DFT results

formula; space group; case; method; remark; result
wurtzite CdS; -; substitutional Au on the Cd site (AuCd); HSE; -; "distance from the Au atom to its nearest neighbour, S (charge +2) 2.31 Å; displacement of the Au atom from the lattice site (charge +2) 1.15 Å; distance from the Au atom to its nearest neighbour, S (charge 0) 2.36 Å; displacement of the Au atom from the lattice site (charge 0) 0.47 Å; distance from the Au atom to its nearest neighbour, S (charge -1) 2.33 Å; displacement of the Au atom from the lattice site (charge -1) 1.02 Å"
ordered GeSe0.75S0.25; No. 2; substitutional Au on the Ge site (AuGe), ordered alloy, Wyckoff position 2i with 1 S and 2 Se neighbors at an average distance of 2.53 Å; DD-RSH-CAM; this charge state isn't settled; "distance from the Au atom to its nearest neighbour, S (charge +1) 2.38 Å; displacement of the Au atom from the lattice site (charge +1) 0.83 Å"